Computed values

When a Zn atom (bonded to 3 O; to 4 O without the defect; 3.22 Å from the defect) at an O vacancy (charge 0; the missing O was bonded to 1 In, 1 Ga and 1 Zn; nearest metals Zn at 1.5 Å, Ga at 1.7 Å, In at 2.7 Å, Zn at 3.2 Å and Zn at 3.4 Å) in amorphous multicomponent oxide with In, Ga and Zn cations in a mole ratio of 5:1:6 is calculated with HSE06 on r²SCAN geometries (remark: such values missed their lab check; a learned potential made the glass; it may ionize in a larger cell), the zinc-67 quadrupolar coupling C_Q is 50.5 MHz.

When an O atom (bonded to 3 Ga; 3.00 Å from the defect) at an O vacancy holding two H (charge +2; as one H on metal and a hydroxyl; the missing O was bonded to 1 In, 2 Ga and 1 Zn; nearest metals Zn at 1.8 Å, In at 2.0 Å, Ga at 2.4 Å, Ga at 2.8 Å and Ga at 3.2 Å) in amorphous In-Ga-Zn oxide (In:Ga:Zn = 1:2:1) is calculated with HSE06 on r²SCAN geometries (remark: such values missed their lab check; a learned potential made the glass; includes a lasting rearrangement of the glass), the ¹⁷O quadrupole coupling constant (C_Q) is 4.55 MHz.

We ran transition-state theory on r²SCAN+rVV10 on hexamethyldisilazane adsorbed on NH2/NH-terminated amorphous Si3N4 (4.3 NH2/nm², 4.3 NH/nm²) (simulation cell cross-section 1.16 nm²) (remark: not checked against measurements; one patch of a glass that a learned potential made; the slab has a lower form) and found that its kB T² d ln k_des/dT for molecular desorption at 250 °C is 0.71 eV, its log10 of the desorption prefactor of the molecularly adsorbed species in s⁻¹ at 250 °C is 18.2, its log10 of the rate coefficient for molecular desorption in s⁻¹ at 150 °C is 9.8, its log10 of the rate coefficient for molecular desorption in s⁻¹ at 250 °C is 11.4 and its log10 of the rate coefficient for molecular desorption in s⁻¹ at 350 °C is 12.5.

We ran B3LYP-D4/C-PCM with no outer waters on [FeF3(OH)(H2O)2]⁻ in aqueous solution (distorted octahedral, sextet) and found that its min. bond length (Fe-F) is 1.909 Å, its maximum Fe–F bond length is 1.918 Å, its Fe–OH distance is 1.909 Å, its shortest Fe–O(water) distance is 2.280 Å and its maximum Fe–O(water) bond length is 2.311 Å.